Simulation summary

Crystal  System  Functional  Remark  Result
gas-phase reaction Al(CH3CH(CH2)CH3)2(CH3O) → Al(CH3CH(CH2)CH3)2 + CH3O  -  a collision-limit estimate on PBE0-D3(BJ) with Lindemann falloff  not checked against measurements  common logarithm of an upper bound to k in s⁻¹ at 300 °C, N2 bath gas at 100 Pa -22.8
the reactant complex of the gas-phase oxidative addition Rh(CH2CHCH2)(CO) + Si2H6 → Rh(CH2CHCH2)(SiH3)2(CO)  singlet  PW6B95-D3(BJ)//ωB97X-D3(BJ)  not checked against measurements  relative enthalpy ΔH at 298 K (isolated reactants taken as zero) -138.5 kJ mol⁻¹